Simulation summary

Nb2Ru3Ge2 [R3m] by r²SCAN → formation energy -0.5 eV/atom
double perovskite Ba₂NiMoO₆, element: O, face: (1 0 0) by r²SCAN+U → surface oxygen vacancy formation energy 3.63 eV
A15 Mo₃Ga(100) slab by RPBE → oxygen adsorption energy calculated with the RPBE functional -1.35 eV, carbon adsorption energy calculated with the RPBE functional 1.51 eV, difference in energy of adsorption (C minus O) at the GGA-RPBE level 2.85 eV
HfZr₂O(31-3) slab [#15] by r²SCAN → surface energy γ 2.1 J/m2
ScSe₂S [#63] by HSE06 → theoretical E_gap 0.0 eV
Ta₂PdS₅ [#63] by r²SCAN+rVV10 (remark: without spin-orbit coupling) → theoretical E_gap 0.0 eV
Cd₈Zn₃IrTe₁₂ [#1] by r²SCAN+rVV10 → G-modulus 16 GPa, Young's modulus E 44 GPa
Sc₄Si₂N [#139] by r²SCAN → volume 18 Å^3/atom
Fe₄Ni₅ [#139] by r²SCAN → mass density 8.54 g/cm³, E_hull (compound itself excluded from the hull) 30 meV per atom, atomisation energy per atom 4.73 eV/atom, density of states at the Fermi level 0.98 per eV per atom
Li₄Ba₃Bi₄ [#71] by r²SCAN+rVV10 → bulk modulus B 31 GPa
Hf₅NiPb₃(21-30) slab [#193], NSP calculation by r²SCAN+rVV10 → surface energy γ 1.6 J/m2
La3RhO6 [R-3] by r²SCAN → bulk modulus B 126 GPa
ZrSi₁₅S₃₂ [#82] by B3LYP → net spin moment 0.0 μ_B/atom
Na₂CuP [#63] by an optimally tuned hybrid (PBE-based, with a spin-orbit correction) → theoretical energy difference ΔE_g between the smallest direct and fundamental band gaps using the optimally tuned (OT) hybrid 0.17 eV
KSb2Se4 [P-1] by HSE06 → theoretical E_g (direct) 1.99 eV
CaPd₄Sb₂(301) slab [#136] by r²SCAN → WF 4.1 eV
SrV₄O₁₀(001) slab [#2] by HSE06, as a correction to r²SCAN+rVV10 → HSE06 ionisation potential (IP) 6.45 eV, depth of the HSE06 conduction band edge below the vacuum level at the most stable surface 4.44 eV
CaRhCu [#62] by r²SCAN+rVV10 → formation energy -0.1 eV/atom
n = 2 Ruddlesden–Popper Sr₃Ti₂O₇(001) slab by r²SCAN+rVV10 → depth of the valence band maximum below the vacuum level in semilocal DFT 4.04 eV, electron affinity (semilocal DFT) 1.68 eV
GaZr₃N₂ [#194] by r²SCAN → mass density 6.99 g/cm³, E_hull (compound itself excluded from the hull) 65 meV per atom, atomisation energy per atom 6.39 eV/atom, density of states at the Fermi level 0.46 per eV per atom
Hg₂SnGeAs₄ [#82] by r²SCAN+rVV10 → bulk modulus B 61 GPa
Ba₂₃Sr₈CdO₃₂ [#123] by r²SCAN0 → net spin moment 0.0 μ_B/atom
Cd2ZnS3 [Cc] by a search for surface states (r²SCAN+rVV10) (remark: may differ on a face or cut of like energy) → surface band gap (semilocal DFT) 1.78 eV
SnTe2 [P-3m1], (01-13) surface by r²SCAN+rVV10 → surface energy γ 0.3 J/m2